Calculated properties

O-covered RuAl(110) at a coverage of 12.0 O atoms/nm², starting from the clean surface, periodic surface cell, 1.00 nm² in area / r²SCAN+rVV10 (remark: a rebuilt layer, which a real surface needn't reach; from a provisional projection; r2SCAN+rVV10's magnetism here may be an artefact; this coverage is unstable against its neighbours, or a lower structure was missed) / avg. ICOHP (Al–Ru back bonds, intact), before modification, surface Al binding 1 added O: -1.71 eV / post-modification mean ICOHP of surviving back bonds to Ru at surface Al bonded to 1 added O: -1.56 eV